Simulation summary

An ordered monolayer of the carboxylic acid C5H10O2 (R-COOH → RCOO* + ½ H2, R = butyl) on bare Cu(110) (3.72 molecules per nm², 1 per cell) was studied in optB88-vdW on rev-vdW-DF2 geometries (remark: not checked against measurements; noisy by about 0.05 eV), where its work function of the uncoated surface equals 4.75 eV. Within harmonic transition-state theory on r²SCAN+rVV10//rev-vdW-DF2, the reaction CH3OH* → CH3* + OH* on Ru(10-15) precovered with 2.4 Me-amd per nm² (1.69 nm² cell, Me-amd: N,N'-dimethylacetamidinate) (remark: the same calculation in rev-vdW-DF2 missed its lab check on clean surfaces' barriers) is found to have a log10 of the forward rate constant in s⁻¹ (200 °C) of -0.2, a log10 of the forward rate constant in s⁻¹ (300 °C) of 2.2, a log10 of the forward rate constant in s⁻¹ (400 °C) of 3.9, a log10 of the backward rate constant in s⁻¹ (300 °C, per site at unit coverages) of -7.7 and a log10 of the reaction probability per collision from the gas (300 °C, if the layer doesn't block it) of -7.5. Within r²SCAN+rVV10, the band of the bend of CH bonded to two C and two Mo (mixed with the C-C stretch of CH bonded to two C and two Mo; the 6th highest in wavenumber of 7 such; 4 modes per cell) at the reacting site before the step C5H5* + H* → CpH (earlier: CpH dissociates at a bond to H) on clean Mo(110) surface (1.1 nm² per periodic cell) (remark: such values missed their lab check in r2SCAN+rVV10) is found to have a harmonic wavenumber (intensity-weighted mean) of 899 cm-1. Within rev-vdW-DF2//r²SCAN+rVV10, the reaction PH2C(CH3)3(g) → PHC(CH3)3* + H* (dissociative adsorption) at the two atoms of one dimer (bare Ge and bare Ge) on clean Ge(001)-2x1 (in-plane supercell area 2.56 nm²) (remark: not checked against measurements) is found to have an adsorption energy before reaction (negative if bound) of -1.24 eV and a reaction energy (from the separated reactants to the product) of -1.34 eV. polar orthorhombic HfO2 (space group 29) with cation-site Y at 6.25% and compensating O vacancies on 1.56% of the O sublattice ((111) thin film, in-plane biaxial strain -2%, one Hf30Y2O63 quasirandom supercell, homogeneous ferroelectric switching with the path passing through the tetragonal polymorph) was studied in r²SCAN+rVV10, where its mean travel of the anions relative to the cations equals 0.555 Å and its effective charge of an anion over its travel equals -1.95 e. A Ga atom (bonded to 4 O; 3.59 Å from the defect) at an O vacancy holding two H (charge +2; as one H on metal and a hydroxyl; the missing O was bonded to 1 In, 1 Ga and 1 Zn; nearest metals Ga at 2.1 Å, Zn at 2.2 Å, In at 2.7 Å, Ga at 2.8 Å and Zn at 3.1 Å) in amorphous In-Ga-Zn oxide (In:Ga:Zn = 1:4:1) was studied in LAK on r²SCAN geometries (remark: such values missed their lab check; a learned potential made the glass), where its quadrupole coupling C_Q of ⁷¹Ga equals 15.2 MHz. Within hybrid DFT (HSE06), a near-interfacial H_i defect in the SiO2-on-Si(001) structure (model #2) (depth 0.1 Å into Si measured from interface 1, 2 Si neighbours bonded at charge +1, 1 Si at charge -1, Fermi energy at the Si VBM, H2-molecule reference) (remark: one site in one model; its depth differs with its charge; not checked against measurements) is found to have a formation energy (charge +1) of 0.47 eV. Within r²SCAN+rVV10, scandium and tungsten co-doped o-Hf0.5Zr0.5O2 (Pbcn), dopant contents 6.25% Sc and 3.12% W of cation sites (zero stress, one Zr15Hf14Sc2WO64 special quasirandom structure (SQS)) (remark: not checked against measurements) is found to have a shortest edge of the pseudocubic cell of 4.939 Å, a middle edge of the pseudocubic cell of 5.199 Å and a longest edge of the pseudocubic cell of 5.687 Å. the reaction Al(CH3)BrCl* → AlBrCl* + CH3* on Al-terminated D023-ZrAl3(110) was studied in rev-vdW-DF2 (remark: this method missed its lab check), where its activation barrier from the adsorbed reactant equals 0.32 eV and its energy of the transition state relative to the gas-phase reactant equals -1.67 eV. the reaction Rh(EtCp)(CO)2* → Rh(cyclo[C(CHCH3)CHCHCHCH])(CO)2* + H* on Rh(111) precovered with 7.6 CO per nm² (slab cell with a surface area of 1.57 nm²) was studied in RPBE//rev-vdW-DF2, where its activation barrier from the adsorbed reactant equals 1.66 eV and its energy of the transition state less that on the clean surface, both relative to the gas equals 2.03 eV. Within r²SCAN+rVV10, the band of the antisymmetric Ru-C stretch of CH bonded to two C and Ru (one mode per cell) at the reacting site after the step O-H* + Ru(EtCp)(dmpd) → O-Ru(EtCp)* + Hdmpd (dmpd = 2,4-dimethylpentadienyl) on OH-terminated α-cristobalite SiO2(101) with 4.9 single Si-OH groups per nm² (1.6 nm² per periodic cell) (remark: not checked against measurements; the product may have lower forms) is found to have an infrared intensity (per cell, field normal to the surface) of 2.0 km/mol. A Sc substitutional on Al in sapphire (alumina) (lowest-energy configuration for each charge state) was studied in hybrid DFT (HSE06) (remark: not checked against measurements), where its lowest principal value of the elastic dipole (positive if it expands the crystal) (charge 0) equals 10.6 eV, its middle principal value of the elastic dipole (positive if it expands the crystal) (charge 0) equals 13.5 eV and its highest principal value of the elastic dipole (positive if it expands the crystal) (charge 0) equals 13.5 eV. A Nb substitutional on Hf paired with an Y substitutional on Hf in baddeleyite-type hafnium oxide (charge +1, spin 1/2, about C1 symmetry, nucleus: O with 1 Nb at 1.88 Å, 1 Hf at 2.20 Å and 1 Y at 2.23 Å, 2.88 Å from the atom with the most spin) was studied in r²SCAN on HSE06 geometries (remark: in a test radical the isotropic part was over 25% off the all-electron value), where its isotropic ¹⁷O hyperfine coupling a equals -4.99 MHz and its axial ¹⁷O hyperfine coupling b (A∥ = a + 2b) equals -4.54 MHz. A Hf substitutional on Al paired with a Sc substitutional on Al in aluminum nitride (charge -1, spin 1, about Cs symmetry, nucleus: Al with 4 N at 1.80 to 1.91 Å, 3.2 Å from the atom with the most spin, mean of 2 alike) was studied in PBEsol on HSE06 geometries, where its quadrupole coupling eQVzz/h of ²⁷Al equals -4.20 MHz and its net spin on the atom (in its Voronoi cell) equals 0.016 electrons. Within r²SCAN+rVV10, an N atom (in C8H26HfN4; bonded to H, 2 C and Hf; donating an H bond to O; one of 2 alike) of reacted Hf(NMe2)4 (turned into C8H26HfN4 (with H2 from the slab, on O)) on amorphous Ta2O5 surface with OH at an areal density of 4.7 nm⁻² (surface coverage 0.79 nm⁻²) (remark: one small patch, and a learned potential made the glass; the surface is metastable, as it has a lower form; other products may be lower) is found to have a bond length N-H of 1.02 Å, a shortest bond length N-C of 1.47 Å, a longest bond length N-C of 1.48 Å, a bond length N-Hf of 2.34 Å, a hydrogen-bond length from H to its acceptor (donated to O) of 2.05 Å and a height above the adsorbate-free surface's top heavy atom of 0.0 Å. the dissociation of adsorbed CH3CH2O into adsorbed CH3CHO and H on Ni(111) was studied in rev-vdW-DF2 (remark: not checked against measurements), where its reaction energy (each species adsorbed separately) equals 0.22 eV. Within hybrid DFT (HSE06), a Li substitutional on Ga paired with a Zn substitutional on Ga in gallium nitride (charge -1, spin 1, about Cs symmetry, nucleus: N with 2 Ga at 1.92 Å, 1 Zn at 2.00 Å and 1 Li at 2.19 Å, 3.56 Å from the atom with the most spin) is found to have a principal ¹⁴N hyperfine value (smallest in size) of -4.36 MHz, a principal ¹⁴N hyperfine value (middle in size) of -5.41 MHz, a principal ¹⁴N hyperfine value (largest in size) of 47.9 MHz and a core-polarization part of the isotropic ¹⁴N hyperfine coupling of -18.2 MHz. An O atom (bonded to 3 Ga; 2.73 Å from the defect) at an O vacancy holding one H (charge -1; as H on metal; the missing O was bonded to 3 Ga; nearest metals Ga at 1.9 Å, Ga at 1.9 Å, Ga at 2.0 Å, Ga at 2.6 Å and Ga at 3.2 Å) in a-Ga2O3 was studied in DFT (r2SCAN) (remark: not checked against measurements; a learned potential made the glass; metals trap two of the electrons; without the cell's charged background, about 0.2 eV higher per unit of positive charge; with the core hole its sign may differ), where its initial-state O 1s binding-energy shift (relative to its element's mean in the defect-free film) equals 0.28 eV and its initial-state O 1s binding-energy shift (relative to the same atom without the defect) equals -0.17 eV. Within a mean-field microkinetic model on RPBE//rev-vdW-DF2 (worse than guessing on published processes), thermal ALD of Ir on Ir(211) from Ir(EtCp)(chd), then H2O (doses: 10 Pa for 2 s then 100 Pa for 10 s, with 5 s purges, chd: 1,3-cyclohexadiene) (remark: this model missed its lab check; every site acts as a step edge in the model; the precursor already loosens a ligand as it lands; the model has no sink for the precursor's carbon, so any that stays limits growth; unlimited, CVD-like growth from an endless supply of gas, with solid C favoured) is found to have a net Ir growth per cycle (400 °C) of 46 atoms/nm². Within r²SCAN+rVV10, one adsorbed Ag atom on the bare (100) surface of MgO is found to have a distance to the nearest O atom (at its lowest site) of 2.31 Å, a height above the clean surface's outermost atom (at its lowest site) of 2.33 Å, a Bader charge (at its lowest site) of -0.14 e and a magnitude of its Hirshfeld spin moment (at its lowest site) of 0.73 μB. adsorbed Co(CO)2(NO) on Co/Si-terminated CoSi2(110) was studied in rev-vdW-DF2, where its shortest bond from adsorbate N to surface Si equals 1.80 Å, its shortest bond from adsorbate O to surface Si equals 1.74 Å and its longest Co-C bond length within the adsorbate equals 1.96 Å. Within DD-RSH-CAM, Re on Be's site in wurtzite BeO (P63mc) (remark: a further charge may be stable) is found to have a lowest stable charge of -5 e. Within hybrid DFT (HSE06), a regular Ge-Ge bond near the Ge(001)/GeO2 interface (nitrided GeO2) (0.1 Å deep in the a-GeO2 layer measured from interface 2, bonded to 3 Ge and 1 O) (remark: one site in one model) is found to have a net spin moment (charge state 0) of 0.00 μB and a shortest distance across the site, Ge-Ge (charge state 0) of 2.42 Å. Within HISS, H interstitial in amorphous In-Ga-Mg-O (In:Ga:Mg = 1:1:1) (model 1 (154 atoms/cell), Fermi level at EC, reservoir ½H2) (remark: a learned potential made the glass; the activation energy is too high, to judge by measurements on In-Ga-Zn oxides; corrected for the glass's own relaxation) is found to have a lowest formation energy plus long-range migration barrier (charge +1) of 1.00 eV.